DFT results

GaSr3O (space group Pm-3m), Va_Ga⁰, 40-site supercell, all Δμ = 0 relative to the elemental phases / hybrid DFT (HSE06) (remark: doubtful: it includes the strain energy of another functional's geometry) / energy of formation 1.08 eV
HfPt2S3Se3, sheet / DFT (PBEsol) (remark: doubtful) / EA 4.94 eV
PbSnCo (space group P4/mbm) / DFT (r2SCAN) / crystal density 10.97 g/cm3 / mean distance to the closest neighbouring atom 2.719 Å / lattice constant a 6.451 Å / lattice constant c 5.598 Å / average bond length from Pb to its 4 closest atoms 2.818 Å
Al2Mo5W (space group P-4m2), Va_W⁰, 32-site supercell, all Δμ = 0 relative to the elemental phases / DFT (r2SCAN) / energy of formation 3.43 eV
SrInP (space group P4/nmm), (100) surface, 8.6 Å film / hybrid DFT (HSE06) / calculated VBM–CBM gap 0.00 eV
VSr3N3 (space group Cmcm), Va_Sr⁰ (site 2 of 2), 28-site supercell, all Δμ = 0 relative to the elemental phases / DFT-LDA (remark: doubtful: it includes the strain energy of another functional's geometry) / energy of formation 4.19 eV
In5As2Sb3 (110) surface (space group C2/m), 7.8 Å thick layer / HSE12s / calculated VBM–CBM gap 0.00 eV; vs experiment: bulk InAs0.4Sb0.6 (alloy, F-43m): optical gap = 0.1 eV (298 K, approximate composition of gap minimum; may be raised by Moss-Burstein shift, optical absorption)
B20 manganese silicide (001) surface, 6.7 Å thick layer / DFT (r2SCAN) / magnetic moment per atom 1.10 μB/atom
W6Mo (space group C2/m) / DFT (PBEsol) / density of states N(E) averaged over approximately EF ± 0.2 eV 0.489 states/eV per atom
GaZn3Ca (space group I4mm), Hg_Ga, 1 out of 5 / DFT (r2SCAN) / substitutional energy 0.35 eV
Zr2TaAu2 (space group I4/mmm) / DFT (r2SCAN) / density of states N(E) averaged over approximately EF ± 0.4 eV 0.869 states/eV per atom
Mg3Ba (110) surface (space group Fm-3m), 11.0 Å thick layer / r²SCAN+SOC / density of states N(E) averaged over approximately EF ± 0.2 eV 0.769 states/eV per atom